The reaction Ge-S + HF → Ge-F + H-S of one molecule with one Ge-S bond in amorphous GeS2 (at one 2.27 Å bond picked as typical, with the attacked Ge bonded to 4 S, and the leaving S to 2 Ge at an angle of 82° to the bond, at the transition state) was studied in r2SCAN+rVV10 (remark: a learned potential made the glass), where its Bader charge of the attacked Ge equals 1.33 e, its Bader charge of the leaving S equals -0.82 e, its Bader charge of the molecule's F equals -0.80 e and its Bader charge of the transferred H equals 0.67 e.

Within r2SCAN+rVV10, the reaction Ge-O + HF → Ge-F + H-O of one molecule with one Ge-O bond in GeO2 (amorphous) (at one 1.76 Å bond picked as typical, with the attacked Ge bonded to O at 1.74, O at 1.76, O at 1.76 and O at 1.77 Å, and the leaving O to 2 Ge at an angle of 126° to the bond, before the molecule comes) (remark: a learned potential made the glass) is found to have a Bader charge of the attacked Ge of 2.49 e and a Bader charge of the leaving O of -1.25 e.